First-principles data

Formula  Space group  Case  Theory  Remark  Result  experiment
Ga2 S4 Sb1  I4/m  (100) slab, 10.8 Å thick film  r2SCAN  -  nearest-neighbor distance averaged over all atoms 2.327 angstrom; slab thickness between the outermost nuclei 9.703 angstrom; minimum atomic pair distance r_min 2.242 angstrom  -
MAX-phase Ti2GaN  -  substitutional lead impurity at the titanium site, with 6.25% lead  HSE06  -  D(E) averaged from about 0.4 eV below to about 0.4 eV above EF 0.322 states/eV per atom  -
Ge1 Ru1 Si1  P4/nmm  -  WC  -  calculated band gap Eg 0.00 eV  -
Al1 Pd2  Pnma  -  optB88-vdW  -  D(E) averaged from about 0.4 eV below to about 0.4 eV above EF 0.355 states/eV per atom  -
tetragonal strontium hafnate  I4/mcm  substitutional gold impurity at the hafnium site, 1-in-8 replacement  PBEsol  -  calculated largest spacing between adjacent energy levels near the Fermi level 2.034 eV; calculated highest occupied to lowest unoccupied eigenvalue gap 0.000 eV  undoped SrHfO3 (cubic perovskite, Pm-3m): band gap = 6.1 eV
Y5SbBi4  I4/m  -  OFR2  -  D(E) averaged from about 0.2 eV below to about 0.2 eV above EF 0.130 states/eV per atom  -
Ge7 Se7 Sn1 Te1  Pm  neutral germanium monovacancy (site 3 of 7), 32-atom supercell  rVV10  doubtful: the cells may differ in a second way, such as a distortion that only some of them made, so their differences needn't come from the stated change  maximum displacement of a host atom from its unrelaxed position 1.142 angstrom  -
Ga3 In1 P3 Sb1  P3m1  substitutional magnesium impurity at the gallium site (next to 1 P and 3 Sb), 1-in-12 replacement  r2SCAN+rVV10  doubtful: the moment doesn't fit the electron count, so bands are partly filled on this k-mesh  M_tot per cell 0.556 μB; maximum site-projected spin moment 0.077 μB  -